Compound & Symmetry & System & Functional & Remark & Result \\
\hline
CoNiGe & P$\bar{6}$2m, #189 & (10$\bar{1}$0)-oriented surface, d$_{slab}$ = 5.7 Å & r2SCAN+rVV10 & - & average DOS within approximately ±0.2 eV of the Fermi level 0.666 states/eV per atom; spin polarization P close to the Fermi level -35.95 %; maximum local spin moment 1.702 Bohr magnetons \\
6R-tantalum diselenide & - & Bi substituting for Se (site 1 of 4), 1/16 substitution & HISS & doubtful: the cells may differ in a second way, such as a distortion that only some of them made, so their differences needn't come from the stated change & average DOS within approximately ±0.4 eV of the Fermi level 0.397 states/eV per atom \\
strontium gallate (SrGa$_2$O$_4$) & Fd$\bar{3}$m, #227 & - & r2SCAN & - & B$_0$ 153 GPa \\
SnSi$_3$C & Imm2, #44 & (010)-oriented surface, d$_{slab}$ = 5.6 Å & PBEsol & - & average DOS within approximately ±0.2 eV of the Fermi level 0.292 states/eV per atom \\
KP & P212121 & (100) surface, 6.0 Å film & PBEsol & - & calculated band gap 0.93 eV \\
Ca$_3$Pt$_6$B$_2$Si & C2/m, #12 & neutral Ca monovacancy (16-fold site), supercell size: 36 atoms, reference: pure elements & r2SCAN & - & E$_{form}$ 2.11 eV \\
SC16 GaAs & Pa-3 & V substituting for Ga, 1 in 16 & HSE06 & doubtful: it includes the strain energy of another functional's geometry & ΔE$_{sub}$ -0.03 eV \\
ordered YSe$_{0.25}$S$_{1.75}$ & P1, #1 & - & HSE06 & - & formation enthalpy -1.93 eV atom⁻¹ \\
TiRhSi & - & (100)-oriented slab, thickness ≈ 12 Å, Nb substituted for the outermost Ti & PBEsol & - & work function Φ 3.45 eV \\
Co2HfSi2 & I4/mmm & Fe substituting for Co, 1 in 10 & mBEEF & - & average DOS within approximately ±0.4 eV of the Fermi level 0.432 states/eV per atom \\
NbMnFeAl & F$\bar{4}$3m, #216 & - & PBEsol & - & net magnetic moment μ 0.24 μB per atom \\
Au$_6$Ag$_2$Ge & Cmmm, #65 & - & r2SCAN & - & cell length a 7.994 Å; lattice parameter b 14.19 Å; lattice parameter c 2.841 Å; ρ 15.15 g/cm3; average nearest-neighbour interatomic distance 2.741 Å; shortest nearest-neighbor distance 2.698 Å \\
Ti$_4$MoC$_4$ & I4/m, #87 & (100)-oriented surface, d$_{slab}$ = 13.5 Å & SG4 & - & work function Φ 3.71 eV \\
IrCoGa2 & Fm-3m & Pd substituting for Ir, 1 in 8 & BEEF-vdW & doubtful & net spin magnetization integrated over the cell 3.204 Bohr magnetons \\
Sc2Ni & Fd-3m & Fe substituting for Ni, 1 in 8 & HSE06 & - & calculated energy gap between occupied and unoccupied states 0.000 eV \\
Pt3SSe3Te2 & Cm & neutral Se-on-Te antisite (site 1 of 2), 27-atom cell & HSE06+D3(BJ) & - & average DOS within approximately ±0.4 eV of the Fermi level 0.138 states/eV per atom \\
HfTi$_5$C$_3$ & C2/m, #12 & - & r2SCAN+D3(BJ)-ATM & - & average DOS within approximately ±0.4 eV of the Fermi level 0.598 states/eV per atom \\
PtZn$_2$Al & P6$_3$/mmc, #194 & neutral Al monovacancy, supercell size: 32 atoms, reference: pure elements & PET-MAD-S 1.6 (machine-learned potential) & - & E$_{form}$ 1.71 eV \\
wurtzite indium(III) arsenide & - & Ta substituting for In, x_Ta = 6.25% & AM05 & - & net spin magnetization integrated over the cell 1.926 Bohr magnetons; maximum local spin moment 1.196 Bohr magnetons \\
Ga4B2As3Sb3 & P3m1 & - & PBEsol & - & formation enthalpy 0.19 eV atom⁻¹ \\
Ca$_4$Co$_4$BC$_3$ & I4mm, #107 & - & r2SCAN & - & average DOS within approximately ±0.4 eV of the Fermi level 0.468 states/eV per atom; energy relative to the composition-weighted average of CaCoC and CaCoB in their P4/nmm forms 6.710 meV per atom \\
MgCu$_6$Al & P$\bar{6}$m2, #187 & neutral C in an interstitial position, supercell of 24 atoms & PBEsol & - & average DOS within approximately ±0.4 eV of the Fermi level 0.283 states/eV per atom \\
ferrous fluoride (FeF$_2$) & - & (001)-oriented slab, thickness ≈ 10 Å, H substituted for the outermost F & HSE06 & doubtful: the result may owe much to the strain of another method's geometry & conduction band minimum below the vacuum level 2.69 eV \\
RbNa$_2$NiO$_2$ & I4/mmm, #139 & (100)-oriented surface, d$_{slab}$ = 9.3 Å & HSE06 & - & conduction band minimum below the vacuum level 1.53 eV \\